Calculated properties

## pseudomorphic Au on Al(100)
r²SCAN+rVV10 results
lattice mismatch strain with respect to the film's own fcc (100) (positive for a film in tension): -2.7 %

## fully strained (unrelaxed in-plane) epitaxial Pt layer on Ir(111)
r²SCAN+rVV10 results
lattice mismatch strain with respect to the film's own fcc (111) (positive for a film in tension): -2.3 %

## fully strained (unrelaxed in-plane) epitaxial Rh layer on Pt(111)
r²SCAN+rVV10 results
lattice mismatch strain with respect to the film's own fcc (111) (positive for a film in tension): 3.6 %